First-principles data

Formula, Space group, Case, Method, Result, observed
Nb2S3Se, P3m1, "neutral S-on-Se antisite (site 1 of 2), 36-atom cell, from the pure elements", PBE+D3(BJ), formation energy -0.50 eV, -
wolfram, #229, "(1 1 0) face, 8.9 Å thick film", RPBE, work function 4.70 eV, "work function 5.3 eV (single crystal, (110) face, approximate consensus of macroscopic specimens)"